Computed values

orthorhombic GeZrO4 (100) surface (Cmmm), 13.1 Å thick film by HSE06@PBE => valence band maximum below the vacuum level 9.0 eV
SnGeBi4Te8 (C2/m), sheet, 2 layers by rev-vdW-DF2 => valence band maximum below the vacuum level 5.1 eV
ordered ScSbS1.5Te1.5, 2D sheet by r²SCAN (remark: doubtful) => valence band maximum below the vacuum level 5.8 eV
monoclinic CdSe2O5 (001) surface (C2/c), 10.4 Å thick film by PBEsol => valence band maximum below the vacuum level 6.6 eV
monoclinic ordered Ge0.5Si0.5O2 (001) surface (P2_1), 7.1 Å thick film by PBE0@PBE => valence band maximum below the vacuum level 9.9 eV
InGaAlP3 (Cm), (010) surface, 4.0 Å film by LAK => valence band maximum below the vacuum level 6.0 eV
cubic Cu4OS (110) surface (P-43m), 9.6 Å thick film by PBE+U+D3(BJ) => valence band maximum below the vacuum level 5.4 eV
PbSe, (001) film, about 9 Å thick, with Sn for the outermost Pb by SCAN => valence band maximum below the vacuum level 4.3 eV
ordered Ba0.5Sr0.5O, film, in (11-20) orientation,, roughly 8 Å in thickness, a {110} face of the cubic parent, outermost barium substituted with lead by HSE06@PBE => valence band maximum below the vacuum level 5.2 eV
SnSSe, 2D sheet by PBEsol (remark: doubtful) => valence band maximum below the vacuum level 6.3 eV
BiSb3Te6, 2D sheet by PBEsol => valence band maximum below the vacuum level 5.1 eV
rhombohedral AlBN2 (11-20) surface (R3m), 8.5 Å thick film by PBE => valence band maximum below the vacuum level 5.0 eV